At the PBEsol level, RuB2 (space group Pmmn) (shear strain of +1.5% between the [001] and [100] directions) shows a frequency of the lowest Γ-point optical mode (negative values denote imaginary frequencies) of 138.0 cm^-1.

According to HSE06, Sc5Ir (space group C2/m) has a volume of 22.3 Å^3/atom.

At the r²SCAN level, ordered LiBa0.5Sr0.5As (space group P-3m1) shows a volume of 25.4 Å^3/atom.

At the PBEsol level, TiVN (space group P4/mmm) shows an average DOS within approximately ±0.2 eV of the Fermi level of 0.778 states/eV per atom, an average Fermi velocity of 2.821 10⁵ m/s, a Voigt–Reuss–Hill shear modulus of 86.69 GPa, an E_Hill of 232.7 GPa, an elastic stiffness constant C11 of 344.9 GPa and an elastic stiffness constant C12 of 158.9 GPa.